DFT results

Q: What does PET-OMat-S (machine-learned potential) give for PdNiSi2 (Pmn21) (remark: without LO-TO splitting)?
A: The maximum zone-center phonon frequency (no LO-TO splitting) is 415 cm⁻¹.

Task: estimate the DFT (LDA) result for TaNb2VO10 (Pm).
Answer: a 3.881 angstrom, length of lattice vector b 3.744 angstrom and conventional unit cell angle β 90.09 °

Q: What does TPSS give for a neutral N-on-C antisite in Hf2Ti3CN4 (R3m) (40-atom cell)?
A: The electronic DOS in a window of about ±0.4 eV centered on the Fermi energy is 0.336 states/eV per atom.

Task: estimate the rev-vdW-DF2 result for CoWP(100) surface (Pnma) (11.6 Å film).
Answer: electronic DOS in a window of about ±0.2 eV centered on the Fermi energy 0.785 states/eV per atom

Q: What does PET-OMAD-S+D3(BJ) (machine-learned potential) give for Pd4Te3SeS4 (P1) (remark: doubtful: it relaxed to a cell whose proportions differ from the given one's by over 8%)?
A: The ΔE_f is -0.28 eV atom⁻¹.

Q: What does DFT (LDA) give for TaNb (Pm-3m) (remark: doubtful: it includes the strain energy of another functional's geometry)?
A: The ΔE_f is 0.01 eV atom⁻¹.

Task: estimate the DFT-PBEsol result for TbAl4 (Imma).
Answer: magnetization M 1.16 μ_B/atom

Task: estimate the DFT-PBEsol result for Ir3Pt (Pm-3m).
Answer: electronic DOS in a window of about ±0.4 eV centered on the Fermi energy 1.292 states/eV per atom

Task: estimate the AM05 result for BaSrTi2O6 (BST50) (Fm-3m) (remark: doubtful: the cell and its end members may not have kept one structure).
Answer: mixing energy relative to SrTiO3 and BaTiO3 in the Pm-3m structure 6.208 meV per atom

Q: What does DFT (LDA) give for a 2D form of HfTaS2Te2 (P2/m) (1 layer) (remark: doubtful: it includes the strain energy of another functional's geometry)?
A: The ΔE_f is -0.91 eV atom⁻¹.

Experiment gives undoped InF3 (R-3c) a band gap of 8.2 eV.
Task: estimate the r2SCAN+D3(BJ)-ATM result for substitutional Sn on the In site (Sn_In) in InF3 (indium fluoride) (R-3c) (12.5% Sn).
Answer: calculated largest E_g near the Fermi energy 4.438 eV and calculated HOMO-LUMO gap 0.000 eV

Q: What does MS2 give for a 2D form of CrSBr (chromium sulfide bromide) (Pmmn) (1 layer)?
A: The largest atomic spin magnetic moment is 2.930 μB.

Task: estimate the rVV10 result for CoSBr (Pmmn).
Answer: a 3.439 angstrom, length of lattice vector b 4.464 angstrom, c-axis lattice parameter 7.825 angstrom, ρ 4.725 g/cm^3, mean nearest-neighbor separation 2.319 angstrom and average spacing between neighboring layers 7.825 angstrom

Q: What does rVV10 give for substitutional Sc on the W site (Sc_W) in WMo3Se2Te6 (P3m1) (1 in 4) (remark: doubtful)?
A: The total spin magnetic moment of the cell is 0.333 μB and the largest atomic spin magnetic moment is 0.058 μB.

Task: estimate the DFT-PBE result for ordered Hf0.5Zr0.5O2(110) surface (I41/a) (7.1 Å film).
Answer: conduction band minimum below the vacuum level 2.22 eV

Q: What does DFT-PBEsol give for InGaO3 (Cm)?
A: The a is 12.52 angstrom, the length of lattice vector b is 3.230 angstrom, the c-axis lattice parameter is 6.026 angstrom, the ρ is 6.417 g/cm^3, the mean nearest-neighbor separation is 1.944 angstrom and the conventional unit cell angle β is 98.97 °.

Q: What does AM05 give for a neutral missing Al atom (V_Al) (next to 10 Al and 2 Ni) in NiAl3 (nickel trialuminide) (Cmmm) (32-atom cell, Ni-rich) (remark: doubtful: it includes the strain energy of another functional's geometry)?
A: The defect formation energy is 0.42 eV.

In the lab, AgAlS2 (I-42d) shows a = 5.707, c = 10.28 Å (chalcopyrite, 298 K).
Q: What does DFT-r2SCAN give for chalcopyrite silver aluminum sulfide?
A: The a is 5.724 angstrom and the c-axis lattice parameter is 10.34 angstrom.

Measurements on Ag (Fm-3m) find a mean surface energy of 1.14 J/m².
Task: estimate the DFT-PBE result for 2H-silver(0001) surface (9.6 Å film).
Answer: surface energy γ 0.71 J/m^2

Q: What does DFT-PBEsol give for Mg3Zn2CdO6(10-10) surface (P31m) (10.0 Å film)?
A: The VBM depth below vacuum is 5.94 eV.

Task: estimate the DFT-r2SCAN result for neutral interstitial N (N_i) in Be5Sc (P6/mmm) (36-atom cell).
Answer: maximum host-atom displacement 0.187 angstrom

Q: What does DFT-PBE give for CoPdSi2(001) surface (P21) (14.0 Å film)?
A: The surface energy γ is 1.12 J/m^2.

Q: What does DFT-PBE give for Ga2SbBi (I-42d)?
A: The V/N is 31.7 Å3/atom.

Task: estimate the r2SCAN+SOC result for PtNiSi2 (Pmc21).
Answer: electronic DOS in a window of about ±0.2 eV centered on the Fermi energy 0.231 states/eV per atom